DFT results

| crystal | system | method | remark | energy cost of forcing the molecule through the layer, with respect to the gas [eV] |
|---|---|---|---|---|
| SiH2Cl2(ads) on (Co,Si)-terminated CoSi(100) with Cl preadsorbed at 8.5 nm⁻² | 1.17 nm² of surface per periodic cell | RPBE//rev-vdW-DF2 | a rough estimate, and no saddle | 2.46 |
| Cl-precovered (10.3 atoms/nm²), Si-terminated C54-TiSi2(111) with adsorbed SiH4 | 1.36 nm² of surface per periodic cell | RPBE//rev-vdW-DF2 | the layer has a lower arrangement that the search missed; may include a further rebuilding of the surface; a rough estimate, and no saddle; the path's top lies elsewhere | 1.44 |
| F-precovered Mo(321) (10.8 F per nm²) with adsorbed H2 | 1.11 nm² of surface per periodic cell | r2SCAN+rVV10//rev-vdW-DF2 | a rough estimate, and no saddle | 0.34 |
| Ir(acac)(CO)2 adsorbed on Ir(111) precovered with 6.2 CH3 per nm² | 1.61 nm² cell, acac: acetylacetonate | r2SCAN+rVV10//rev-vdW-DF2 | a rough estimate, and no saddle; the path's top lies elsewhere | 0.01 |
| Al(CH3)3 adsorbed on the Cl-precovered Al-terminated θ-CuAl2(001) surface (8.2 Cl atoms/nm²) | 1.46 nm² of surface per periodic cell | rev-vdW-DF2 | a rough estimate, and no saddle; the path's top lies elsewhere | 0.22 |
| Si2H6 adsorbed on Si-terminated TaSi2(10-12) precovered with 6.5 I per nm² | 1.53 nm² cell | rev-vdW-DF2 | the search may have missed a lower arrangement of the layer; a rough estimate, and no saddle; the path's top lies elsewhere | 1.09 |
| Ru(tmm)(CO)3 adsorbed on Ru(0001) precovered with 3.1 tmm per nm² | 1.59 nm² cell, tmm: trimethylenemethane | optB88-vdW//rev-vdW-DF2 | a rough estimate, and no saddle; the path's top lies elsewhere | 0.91 |
| IrH(PF3)4 adsorbed on Si-terminated IrSi(011) (axes b < a < c) precovered with 5.1 Cl per nm² | 1.57 nm² cell | RPBE//rev-vdW-DF2 | a rough estimate, and no saddle | 2.83 |